Calculated properties

* Mg$_{3}$Cu$_{2}$Zn$_{2}$P$_{4}$ (space group P$\bar{3}$m1), uniaxially strained by -2.4% along [11$\bar{2}$0]: PET-MAD-S 1.6 (machine-learned potential) V/N 16.1 Å^3/atom
* AlBiSe (space group Pnma): PBEsol+D3 calculated E$_{g}$ 0.62 eV
* CaPbSn2O6 (space group Pmm2), at 12 GPa: r2SCAN V/N 12.6 Å^3/atom
* ZrTiSSe3 (space group Pm): MACE-MPA-0 (machine-learned potential) (remark: doubtful: it includes the strain energy of another functional's geometry) E$_{form}$ -1.25 eV per atom
* Mg3CdN2O (space group P4/mmm): HSE06 lowest optical phonon frequency at Γ (imaginary shown as negative) 109.9 cm-1
* ScIn$_{3}$S$_{6}$ (space group R$\bar{3}$), under biaxial strain of -0.5% in the (10$\bar{1}$0) plane: HSE06 calculated minimum direct band gap 2.273 eV
* MgTi$_{2}$B$_{6}$ (space group P6/mmm): r2SCAN N(E) within ~0.2 eV of E$_{F}$ 0.195 states/eV per atom
* Hf$_{4}$Ru$_{5}$In (space group P4/mmm): r2SCAN+SOC N(E) within ~0.2 eV of E$_{F}$ 0.209 states/eV per atom
* CrSn$_{2}$ (space group P6$_{2}$22), under biaxial strain of -0.75% in the (0001) plane: HSE06 N(E) within ~0.2 eV of E$_{F}$ 0.413 states/eV per atom, electron spin polarization in an energy window around E$_{F}$ -14.11 %, maximum atom-resolved spin moment 3.700 μB
* Zr$_{2}$Ir$_{2}$GaAl (space group P$\bar{6}$m2): AM05 (remark: doubtful: it relaxed to a cell whose proportions differ from the given one's by over 8%) V/N 16.4 Å^3/atom
* W$_{4}$Te$_{7}$S (space group Pm): HSEsol N(E) within ~0.4 eV of E$_{F}$ 0.144 states/eV per atom
* BaMnO$_{2}$ (space group P3$_{1}$21): TM magnetic moment 1.25 Bohr magnetons per atom
* GaAl$_{3}$BP$_{5}$ (space group R3m): PET-MAD-S 1.6 (machine-learned potential) Hill-averaged shear modulus G$_{H}$ 54.57 GPa, VRH-averaged elastic modulus E 136.1 GPa, C$_{11}$ 162.3 GPa, C$_{12}$ 52.88 GPa, C$_{13}$ 43.60 GPa, C$_{33}$ 203.0 GPa
* K$_{2}$PtC$_{6}$N$_{6}$ (space group P$\bar{3}$1m): sX-LDA calculated E$_{g}$ 6.85 eV
* TaNbMoS6 (space group Cm): LDA (remark: doubtful: it includes the strain energy of another functional's geometry) E$_{form}$ -1.10 eV per atom
* NaCaTlGe (space group F$\bar{4}$3m), with the lattice vectors of NaCaTlSn: HISS (remark: doubtful: the gap is so narrow that the bands may be crossed or inverted) calculated E$_{g}$ 0.04 eV